{"compound": "Fe1 Ga1 Ru1", "space_group": "P1", "method": "DFT-r2SCAN", "electronic DOS in a window of about ±0.4 eV centered on the Fermi energy [states/eV per atom]": 0.718, "spin polarization P close to the Fermi level [%]": -11.35, "maximum local spin moment [μ_B]": 2.763}